Simulation summary

| Compound | Symmetry | System | Functional | Remark | Result |
|---|---|---|---|---|---|
| ZnIn2SeS3 | Cm | - | PBEsol | doubtful | static permittivity 11 |
| BaCa3Pd | Pm-3m | Ni substituting for Pd, 1 in 8 | r2SCAN+rVV10 | - | density of states within about 0.4 eV of the Fermi level 0.843 states/eV per atom |
| NiTi2O5(001) slab | Cmcm | 14.8 Å thick layer | SevenNet-l3i5 (machine-learned potential) | - | surface energy 1.1 J/m2 |
| Sc2PBi | R3m | (11-20) surface, 7.4 Å film | PBEsol | doubtful: this method may have relaxed the cell to another structure than the given one | density of states within about 0.2 eV of the Fermi level 0.620 states/eV per atom |
| BeZn2S3 | Imm2 | (010) surface, 21.9 Å film | PBEsol | - | ionization energy 6.0 eV |
| InAu2SbBi2 | R3m | (11-20) surface, 4.7 Å film | PET-OMat-S (machine-learned potential) | - | surface energy 0.3 J/m2 |
| NiAu2 | I4/mmm | (110) surface, 4.0 Å film | PBEsol | - | density of states within about 0.2 eV of the Fermi level 1.508 states/eV per atom; spin polarisation near the Fermi level -71.07 %; largest spin moment on one atom 0.514 μB |
| Ni2CuAl5(11-20) slab | R3m | 5.6 Å thick layer | PBEsol | - | work function 4.3 eV |
| Ba2SrIrO6 | C2/m | - | PBEsol | - | energy of formation -2.2 eV/atom |
| FeAgCuO4 | C2/c | - | PBEsol | - | density of states within about 0.4 eV of the Fermi level 0.499 states/eV per atom; spin polarisation near the Fermi level -42.83 %; largest spin moment on one atom 1.837 μB |
| Mg2Ir3Zn3 | Amm2 | - | PBEsol | - | volume 15 Å³/atom |
| SrAl4O7 | C2/c | Zr substitutional on Al (site 1 of 2), 1 of 8 replaced | PBEsol | - | substitution energy 1.3 eV |
| CaPS3 | - | neutral S-on-P antisite in a sheet, 40-atom simulation cell | PBEsol | doubtful | ionization energy 5.2 eV |
| majindeite (Mg2Mo3O8) | - | Ag substitutional on Mo, 1 of 6 replaced | WC | doubtful: it includes the strain energy of another functional's geometry | substitution energy 5.3 eV |
| YPb3 | Pm-3m | - | r2SCAN | - | Poisson's ratio (Hill average) 0.402 |
| La2Mo2C3(010) slab | C2/m | 5.1 Å thick layer | PET-MAD-S 1.6 (machine-learned potential) | - | surface energy 1.6 J/m2 |
| Co3Al4(11-20) slab | R3m | 4.1 Å thick layer | WC | - | density of states within about 0.2 eV of the Fermi level 1.025 states/eV per atom; spin polarisation near the Fermi level -45.18 %; largest spin moment on one atom 1.678 μB |
| Hf5MnFe4(110) slab | P4/mmm | 6.6 Å thick layer | r2SCAN | - | mean distance to the nearest neighbour 2.677 Å; distance between the film's outermost nuclei 4.618 Å; shortest distance between two atoms 2.633 Å |
| Ni5B3 | Fmmm | Au substitutional on Ni (4-fold site), 1 of 20 replaced | HSE06 | - | substitution energy 2.7 eV |
| Rb2KRhCl6 | P-3m1 | - | sX-LDA | - | computed smallest direct gap 3.724 eV |
| Ta4AuC3 | P63/mmc | B substituting for C (site 2 of 2), 5.56% B | r2SCAN | - | lattice constant a 3.139 Å; lattice constant c 24.32 Å; mean distance from the doped site to its 6 nearest neighbours 2.214 Å; change in volume per atom 0.329 % |
| Pt5S5Se3Te2 | P3m1 | neutral H at an interstitial site, relative to the pure elements, supercell of 45 atoms | r2SCAN | doubtful: it includes the strain energy of another functional's geometry | defect formation energy 0.7 eV |
| Ag4CuIn3 | P3m1 | - | SevenNet-0 (machine-learned potential) | - | lowest optical phonon at the zone centre (negative if imaginary) 20.79 cm⁻¹ |
| PbCd2ZnSe4 | Cm | (010) surface, 10.6 Å film | r2SCAN+SOC | doubtful: it includes the strain energy of another functional's geometry | surface energy 0.2 J/m2 |